{"formula": "gaseous GaMe2(NHtBu)", "case": "name: (tert-butylamido)dimethylgallium", "xc": "r2SCAN-D4//ωB97X-D3(BJ)", "remark": "not checked against measurements; the ion is at best metastable", "adiabatic electron affinity [eV]": -0.07, "anion vertical electron detachment energy (VEDE) [eV]": 0.69}
{"formula": "two-atom system of uncharged H and Te in free space", "case": "lowest state found, repulsive part of V(R), classical collision of moving Te with stationary H, lab-frame projectile energy", "xc": "scalar-relativistic r2SCAN", "remark": "not checked against measurements", "nuclear stopping cross section per target atom at a projectile energy of 12759 eV [eV Å²]": 240, "nuclear stopping cross section per target atom at a projectile energy of 38276 eV [eV Å²]": 333, "nuclear stopping cross section per target atom at a projectile energy of 127587 eV [eV Å²]": 411, "nuclear stopping cross section per target atom at a projectile energy of 382762 eV [eV Å²]": 398}
{"formula": "Al at the Cu(111)/β-Si3N4(0001) coincidence interface", "case": "most favourable interstitial site, a single solute atom per 0.50 nm², 9:1 in-plane cell ratio, misoriented by 0°, Si3N4 strained -0.3%/-0.3%", "xc": "r2SCAN meta-GGA", "remark": "not checked against measurements; an idealized interface, with no sites tried inside the Si3N4", "segregation energy ΔE_seg from a bulk Cu substitutional site (negative if bound) [eV]": 0.84}
{"formula": "two-atom system of uncharged He and Ag in free space", "case": "lowest state found, V(r)/(Z_1Z_2e²/4πε_0r)", "xc": "scalar-relativistic r2SCAN", "remark": "not checked against measurements", "ratio of the interatomic potential to the unscreened nuclear Coulomb repulsion at 0.3 Å": 0.184, "ratio of the interatomic potential to the unscreened nuclear Coulomb repulsion at 0.35 Å": 0.148, "ratio of the interatomic potential to the unscreened nuclear Coulomb repulsion at 0.4 Å": 0.119, "ratio of the interatomic potential to the unscreened nuclear Coulomb repulsion at 0.45 Å": 0.0958, "ratio of the interatomic potential to the unscreened nuclear Coulomb repulsion at 0.5 Å": 0.0777, "ratio of the interatomic potential to the unscreened nuclear Coulomb repulsion at 0.6 Å": 0.0525}
{"formula": "zincblende Ge0.5Si0.5", "sg": "F-43m, cubic", "case": "palladium replacing germanium (Pd_{Ge})", "xc": "DD-RSH-CAM", "remark": "less sure for a partly filled d or f shell; a charge may not be stable", "(-1/-2) charge transition level above the VBM [eV]": 0.98, "(-1/-2) charge transition level below the CBM [eV]": 0.03}
{"formula": "InGaZnO4 quenched into the amorphous state at 270 K ps⁻¹", "case": "O atom (bonded to 3 In and 1 Ga; 2.89 Å from the defect) at interstitial H (charge +1; as a hydroxyl; nearest metals In at 2.6 Å, In at 2.7 Å, In at 2.8 Å, Ga at 2.8 Å and Zn at 2.9 Å)", "xc": "HSE06 on r2SCAN geometries", "remark": "such values missed their lab check; a learned potential made the glass; includes a lasting rearrangement of the glass", "NQCC C_Q for ¹⁷O [MHz]": 2.16}
{"formula": "amorphous Si3N4 film surface with NH2 and NH site densities of 4.3 and 4.3 nm⁻², respectively", "case": "reaction ZrCp(NMe2)3 → ZrC11H23N3* (in which the surface's N-Si bond parts; ZrCp(NMe2)3 = (cyclopentadienyl)tris(dimethylamido)zirconium), 10 Pa gas pressure, 1.16 nm² cell", "xc": "transition-state theory on rev-vdW-DF2//r2SCAN+rVV10", "remark": "this method missed its lab check on sticking probabilities; its edge-sharing tetrahedra may be unusually reactive; one patch of a glass that a learned potential made; other bonds change too; the slab has a lower form; with estimated vibrations", "lg(r_net / s⁻¹) per site, competing pathways excluded, T = 150 °C": -12.8, "lg(r_net / s⁻¹) per site, competing pathways excluded, T = 250 °C": -11.2, "lg(r_net / s⁻¹) per site, competing pathways excluded, T = 350 °C": -10.1, "lg(r_net / s⁻¹) per site, competing pathways excluded, T = 450 °C": -9.3}
{"formula": "gas-phase dissociative ionization e⁻ + Rh(Me-amd)(CO) → Rh(CO)⁺ + Me-amd + 2 e⁻", "case": "Me-amd: N,N'-dimethylacetamidinato", "xc": "PBE0-D3(BJ)//ωB97X-D3(BJ)", "remark": "not checked against measurements", "thermochemical reaction threshold ΔE(0 K) [eV]": 10.89}
{"formula": "aqueous oxidation of the Si-Si bond of Si(AsH2)(SiH3)(OH)-SiH3 (a cluster model of silicon with arsenic) by HO2⁻", "case": "stepwise oxidative pathway, 1 M etchant, 3 added explicit waters", "xc": "LC-ωPBE-D3(BJ)/SMD//B3LYP-D4", "remark": "this method missed its lab check; the change with temperature is unreliable", "log10 k (Eyring, per bond, k in s⁻¹, 80 °C, 1 M etchant)": 5.3}
{"formula": "gas-phase dissociative electron attachment e⁻ + AlCl2(NEt2) → AlCl(NEt2)⁻ + Cl", "xc": "ωB97M-V//ωB97X-D3(BJ)", "remark": "not checked against measurements", "thermochemical reaction threshold ΔE(0 K) [eV]": 3.33}
{"formula": "the aqueous cleavage of the Si-Ge bond of Si(OH)3-GeH3 (a cluster model of SiGe) by water", "case": "3 further explicit waters, in pure water, associative path", "xc": "ωB97M-V/SMD//B3LYP-D4", "remark": "this method missed its lab check", "electronic energy of the post-reaction complex with respect to the separated reactants [kJ/mol]": -129.7}
{"formula": "the aqueous cleavage of the Si-Si bond of SiH2(OH)-Si(SiH3)2GeH3 (a cluster model of SiGe) by water", "case": "3 further explicit waters, in pure water, direct path with no adduct", "xc": "ωB97M-V/C-PCM//B3LYP-D4", "remark": "this method missed its lab check", "ΔG_RC relative to isolated reactants (T = 25 °C) [kJ/mol]": 22.6, "Gibbs energy change ΔG at 25 °C on going from the separate reactants to the first transition state (in which Si–O forms, Si–Si breaks and H is transferred) [kJ/mol]": 83.0, "Gibbs free energy of the intermediate (bond cleaved, new group on the central atom) relative to the separated reactants at 25 °C [kJ/mol]": 66.0, "ΔG of TS2 vs. separated reactants (H transfer, 25 °C) [kJ/mol]": 61.5, "Gibbs free energy of the product complex relative to the separated reactants at 25 °C [kJ/mol]": -70.1}
{"formula": "bare anatase TiO2(101)", "case": "Mo atom (in ClMoO2; bonded to 2 O and Cl, and to O of the surface) of the adsorbed product of the step MoO2Cl2 → MoO2Cl* + Cl*, coverage 0.86 per nm²", "xc": "r2SCAN ΔSCF on r2SCAN+rVV10 geometries", "remark": "its lab check passed, but had no case like this; its calibration, in a metal, may not carry over; the product may have lower forms; less sure, as electrons probably drifted into a level that the hole pulls down; functionals disagree widely; less sure for a transition metal in a compound", "molybdenum 3d5/2 ionisation energy referred to the adsorbate-free surface's vacuum level after calibration against a single measured line [eV]": 238.07}
{"formula": "F-covered monoclinic HfO2(-111), 18.3 F atoms/nm²", "case": "ligand transfer F* + AlCl(CH3)2 → CH3* + AlFCl(CH3), which hands CH3 to a top Hf atom (originally bonded to 5 F and 3 O; already with 2 CH3 in place of as many F), 1.31 nm² slab cell", "xc": "r2SCAN+rVV10", "remark": "a surface atom is also pulled from its site; the starting surface has a lower form; the surface is metastable, as it has a lower form", "ΔE_ZPE for the reaction, from isolated reactants to isolated products [eV]": -0.02}
{"formula": "Zr(NMe2)4 adsorbed on dried amorphous SiO2, with strained, exposed Si and 1.4 free OH per nm²", "case": "associative (non-dissociative) adsorption at 0.69 nm⁻²", "xc": "r2SCAN+rVV10", "remark": "this method missed its lab check; one small patch, and a learned potential made the glass; the surface is metastable, as it has a lower form", "adsorption energy, negative when adsorption is favourable [eV]": -3.93}
{"formula": "gaseous SO2Br2⁻", "case": "doublet, anion of: dibromodioxosulfur", "xc": "ωB97X-D3(BJ)", "Hirshfeld atomic charge of S [e]": 0.38, "q_Hirshfeld per O atom [e]": -0.33, "q_Hirshfeld per Br atom [e]": -0.36, "unpaired spin population on sulfur from Hirshfeld analysis": 0.21, "Hirshfeld ρ_s per O atom": 0.03, "Hirshfeld ρ_s per Br atom": 0.36}
{"formula": "gaseous CoBr(CO)⁻", "case": "doublet, anion of: bromo(carbonyl)cobalt", "xc": "ωB97X-D3(BJ)", "interatomic distance d(Co-Br) [Å]": 2.319, "interatomic distance d(Co-C) [Å]": 1.685, "Br-Co-C bond angle [deg]": 180}
{"formula": "the gas-phase ion-pair formation e⁻ + B(NH2)3 → B(NH2)2⁺ + NH2⁻ + e⁻", "xc": "PBE0-D3(BJ)//ωB97X-D3(BJ)", "remark": "not checked against measurements", "thermochemical reaction threshold ΔE(0 K) [eV]": 10.54}
{"formula": "amorphous phase of In2O3", "case": "reaction In-O + H2O → In-OH + H-O of one molecule with one In-O bond, at one 2.19 Å bond picked as typical, with the attacked In bonded to 6 O, and the leaving O to 4 In at angles of 98°, 106° and 108° to the bond, in the product", "xc": "r2SCAN+rVV10", "remark": "a learned potential made the glass; other bonds change too; the molecule falls apart with no barrier; the attacked bond doesn't fully break", "atoms-in-molecules (AIM) charge on the In undergoing attack [e]": 1.97, "q_Bader(leaving O) [e]": -1.31, "Bader charge q of the O from the incoming molecule [e]": -1.36, "Bader charge q(H) of the transferred atom [e]": 0.64}
{"formula": "an O vacancy near the interface of amorphous Al2O3 on amorphous In3GaZn2O8", "case": "0.4 Å into the amorphous Al2O3 from interface 1, total charge 0, reaction: the O vacancy + H2 → 2 H on its cations", "xc": "HSE06 hybrid DFT", "remark": "one path at one site in one model; may include a change elsewhere in the stack; not checked against measurements", "E_FS − E(site⁰) − E(H2, gas) [eV]": -0.62}
{"formula": "reaction chain-C6* → 2 CCC* on Al-terminated θ-CuAl2(001)", "case": "chain-C6: a chain of bare carbon atoms", "xc": "optB88-vdW//rev-vdW-DF2", "remark": "not checked against measurements; the surface itself rearranges", "ΔE of reaction with adsorbates at infinite separation [eV]": 0.12}
{"formula": "BF3 adsorbed on bare NiSi(010), in the setting Pnma, whose b is the shortest axis", "case": "coverage 0.89 per nm², intact", "xc": "rev-vdW-DF2", "remark": "not checked against measurements; the thin slab distorts; the surface is metastable, as it has a lower form; at best metastable, as a reacted form is lower in r2SCAN+rVV10", "adsorption energy, negative when adsorption is favourable [eV]": -0.19}
{"formula": "reaction Co(acac)2(g) + Al(CH3)3(g) → CoAl(s) + 9/5 CH2CCHCCH(g) + 4 CO(g) + 79/10 H2(g)", "case": "acac: acetylacetonate", "xc": "rev-vdW-DF2", "remark": "this method missed its lab check, putting depositions too far uphill", "reaction energy without zero-point or thermal corrections [eV]": 13.26, "reaction free energy at 200 °C with each gas at 1 bar [eV]": 3.66, "reaction free energy at 300 °C with each gas at 1 bar [eV]": 2.05, "reaction free energy at 400 °C with each gas at 1 bar [eV]": 0.44}
{"formula": "gas-phase reaction MoCl(NH2)4 → Mo(NH2)4 + Cl", "xc": "PBE0-D3(BJ)", "bond dissociation enthalpy at 298 K [kJ/mol]": 338.3, "entropy of reaction at 298 K and 1 bar [J/(mol K)]": 115}
{"formula": "one added water molecule (whole or as two hydroxyls) in amorphous In-Ga oxide (In:Ga = 1:1)", "case": "at a site beside a void where it rests at charge 0 as two hydroxyls, with O bonded to In at 2.16 Å, In at 2.16 Å, Ga at 2.17 Å, and O bonded to Ga at 2.09 Å, In at 2.18 Å, Fermi level at the conduction band minimum, against water vapour", "xc": "r2SCAN meta-GGA", "remark": "a learned potential made the glass; not checked against measurements, and a related check on crystals missed; without dispersion; one site in one model", "formation energy of the defect in the 0 charge state [eV]": -1.03}
{"formula": "gaseous NbF5(NH3)⁻", "case": "doublet, anion of: amminepentafluoroniobium", "xc": "ωB97X-D3(BJ)", "zero-point vibrational energy [eV]": 1.295}
{"formula": "CCHCHCCHO adsorbed on Ir(111)", "xc": "optB88-vdW//rev-vdW-DF2", "remark": "the same calculation in rev-vdW-DF2 missed its lab check", "reaction energy to form it from the gases CH4, H2O and H2 [eV]": 5.35}
{"formula": "Rh", "sg": "Fm-3m, cubic", "case": "free-standing [100] nanowire (d = 1.21 nm), 32 atoms/cell", "xc": "r2SCAN meta-GGA", "remark": "this method missed its lab check on elements' work functions; magnetic here, unlike the bulk, perhaps spuriously", "WF [eV]": 4.49}
{"formula": "intrinsic fault in the (111) stacking of a random fcc Au0.75Pd0.25 alloy", "case": "segregation not included", "xc": "RPBE on r2SCAN geometries", "remark": "the same calculation in r2SCAN missed its lab check", "fault energy [mJ/m²]": 62.3}
{"formula": "solid Zr(C9H19O4Si2)2(OSiMe3)2 (C9H19O4Si2 has SMILES C[Si](C)(C)OC(=O)C=C([O-])O[Si](C)(C)C)", "case": "molecular crystal, space group C2/c, 2 formula units per primitive cell", "xc": "rev-vdW-DF2", "remark": "this method missed its lab check on differences between like compounds; melting and decomposition are ignored; this method overstates metal-organics' vapor pressures, on average over tenfold; the volume may be wrong, to judge by measurements; this functional's sublimation energies depend on the pseudopotentials", "log10 of the vapor pressure in Pa at 25 °C": -5.1, "log10 of the vapor pressure in Pa at 75 °C": -1.1, "log10 of the vapor pressure in Pa at 125 °C": 1.9, "log10 of the vapor pressure in Pa at 175 °C": 4.2, "sublimation temperature at 1 Torr vapor pressure [K]": 402}
{"formula": "alpha-AlF3", "sg": "R-3c", "case": "Ga on Al's site", "xc": "HSE06 hybrid DFT", "remark": "this charge state isn't settled", "nearest-neighbour distance d_NN of Ga (neighbour: F), charge 0 [Å]": 1.87, "Ga displacement from the ideal lattice site, charge state 0 [Å]": 0.00, "nearest-neighbour distance d_NN of Ga (neighbour: F), charge -2 [Å]": 2.04, "Ga displacement from the ideal lattice site, charge state -2 [Å]": 0.68}
{"formula": "(CH3)3CNH on Hf/N-terminated HfN(100)", "xc": "RPBE//rev-vdW-DF2", "remark": "the same calculation in rev-vdW-DF2 missed its lab check; the program warned about an electronic state", "reaction energy to form it from the gases CH4, NH3 and H2 [eV]": 2.79}